Computed values

Q: What does HSEsol give for a neutral indium vacancy defect (site 1 of 3) in BiIn$_5$Mg$_2$ (Pbam) (supercell size: 32 atoms)?
A: The density of states within about 0.4 eV of the Fermi level is 0.404 states/eV per atom.

Q: What does WC give for TaNiSi (Pnma) (remark: doubtful: it includes the strain energy of another functional's geometry)?
A: The energy of formation is -0.73 eV/atom.

Task: estimate the PBEsol result for a neutral niobium vacancy defect (site 3 of 3) in Nb$_3$LiO$_8$ (P1) (supercell size: 36 atoms) (remark: doubtful: the moment doesn't fit the electron count, so bands are partly filled on this k-mesh).
Answer: net spin moment of the cell 2.346 μB and largest spin moment on one atom 0.572 μB

Q: What does PBEsol give for a (110)-oriented film of InCu$_2$Hf (roughly 9 Å in thickness, outermost Cu sites occupied by Co)?
A: The work function is 4.17 eV.

Task: estimate the PBEsol result for a (11-20)-oriented film of Bi$_2$AuAs (thickness: approx. 10 Å, indexing: ordered cell, substitution: Ni for outermost Au).
Answer: work function 4.37 eV

Task: estimate the MACE-MPA-0 (machine-learned potential) result for a neutral selenium vacancy defect (next to 3 Mg and 1 Mn) in MnMg$_2$BaSe$_4$ (Cmcm) (supercell size: 32 atoms, reference: pure elements).
Answer: defect formation energy 3.17 eV

Task: estimate the PBEsol result for a vanadium dopant on a zirconium site (site 2 of 2) in Zr$_3$Y$_4$O$_{12}$ (P-1) (1 of 6 replaced).
Answer: net spin moment of the cell 1 μB and largest spin moment on one atom 0.788 μB

Q: What does LDA give for neutral platinum on the calcium site in AlPtCa (Pbcm) (supercell size: 24 atoms, reference: pure elements) (remark: doubtful: it includes the strain energy of another functional's geometry)?
A: The defect formation energy is 1.46 eV.

Q: What does HSEsol give for Hf$_3$CP (Cmcm)?
A: The calculated band gap is 0.00 eV.

Task: estimate the HSE06+D3 result for a 2D slab of Sr$_2$SeBr$_2$ (R-3m) (N = 2 layers).
Answer: calculated band gap 4.46 eV

Q: What does EAM (force field) give for the (100) PtFe$_2$Ta surface (I-4m2) (thickness t = 3.7 Å)?
A: The surface energy is 2.58 J/m2.

Task: estimate the r2SCAN result for the (110) PtCo surface (P4/nmm) (thickness t = 7.6 Å).
Answer: work function 5.09 eV

Q: What does r2SCAN give for a platinum dopant on a nickel site (site 1 of 3) in Ni$_3$Fe$_3$Mn (R3m) (dopant: Pt, 16.7%)?
A: The lattice constant a is 2.598 Å, the lattice constant c is 43.80 Å, the mean distance from the doped site to its 12 nearest neighbours is 2.635 Å and the change in volume per atom is 4.408 %.

Q: What does HSEsol give for neutral silicon on the germanium site (site 2 of 2) in SnSiGe$_2$ (Pmc2$_1$) (supercell size: 32 atoms)?
A: The calculated widest gap near the Fermi level is 0.399 eV and the calculated gap between filled and empty levels is 0.399 eV.

Q: What does HSE06 give for a neutral copper vacancy defect in CuPd$_7$ (Fm-3m) (supercell size: 32 atoms) (remark: doubtful)?
A: The density of states within about 0.4 eV of the Fermi level is 0.994 states/eV per atom.

Task: estimate the r²SCAN+SOC result for Nb$_{10}$Ge$_7$ (P-31m).
Answer: density of states within about 0.4 eV of the Fermi level 0.494 states/eV per atom

Q: What does LDA give for the (100) IrCs$_2$Cl$_4$Br$_2$ surface (I4/mmm) (thickness t = 3.7 Å)?
A: The density of states within about 0.2 eV of the Fermi level is 1.037 states/eV per atom, the spin polarisation near the Fermi level is -69.41 % and the largest spin moment on one atom is 0.561 μB.

Task: estimate the MACE-MPA-0+D3(BJ) (machine-learned potential) result for a germanium dopant on a gallium site in GaIn$_3$P$_4$ (P-4m2) (1 of 4 replaced).
Answer: substitution energy 1.24 eV

Task: estimate the PET-MAD-S 1.6 (machine-learned potential) result for the (101) Ra$_2$TeH$_2$ surface (I4/mmm) (thickness t = 4.2 Å).
Answer: surface energy 0.41 J/m2

Q: What does HSE06 give for the (101) surface of CuInSn (P42/mmc) (10.9 Å film)?
A: The calculated band gap is 0.00 eV.

Q: What does PET-OMAD-S (machine-learned potential) give for Ba$_4$TeSe$_3$ (Im-3m)?
A: The bulk modulus is 39 GPa.

Q: What does r²SCAN+SOC give for BaRu2Ge2 (Fddd)?
A: The density of states within about 0.2 eV of the Fermi level is 0.272 states/eV per atom.

Q: What does HSE06 give for the (10-11) surface of CaMg3 (P63/mmc) (3.9 Å film)?
A: The work function is 3.15 eV.

Task: estimate the HSE06 result for Ga$_3$Co$_4$Ge (P4/mmm) (remark: doubtful: it includes the strain energy of another functional's geometry).
Answer: energy of formation -0.10 eV/atom

Q: What does EV93 give for neutral indium on the selenium site (site 7 of 8) in GaIn$_7$Se$_8$ (P3m1) (supercell size: 48 atoms)?
A: The calculated gap between filled and empty levels is 0.000 eV.

Task: estimate the LDA result for a 2D slab of Bi$_2$InTe$_4$ (R-3m) (1 ML).
Answer: density of states within about 0.2 eV of the Fermi level 0.522 states/eV per atom

Q: What does r2SCAN give for the (100) AgYS$_2$ surface (P2/m) (thickness t = 13.0 Å)?
A: The ionization energy is 5.19 eV.

Task: estimate the optPBE-vdW result for a nickel dopant on a ruthenium site in Pd$_2$RuTa (P4/mmm) (1 of 8 replaced).
Answer: density of states within about 0.4 eV of the Fermi level 0.580 states/eV per atom

Task: estimate the PBEsol result for a (0001)-oriented film of Co$_9$WTa$_2$ (around 12 Å thick, {111} surface in the parent cubic setting).
Answer: lattice constant a 5.056 Å, mean distance to the nearest neighbour 2.471 Å and height between the outermost atoms 10.24 Å

Q: What does PBEsol give for a (100)-oriented film of V$_5$TaC$_4$ (thickness: approx. 12 Å, indexing: ordered cell, substitution: Nb for outermost V)?
A: The calculated band gap is 0.00 eV.

Q: What does HSE12s give for the (110) SnTa$_8$ surface (I4/mmm) (thickness t = 13.9 Å)?
A: The calculated band gap is 0.00 eV.

Q: What does r2SCAN give for the (11-20) Sc$_2$NS surface (P6$_3$/mmc) (thickness t = 5.0 Å)?
A: The calculated band gap is 0.00 eV.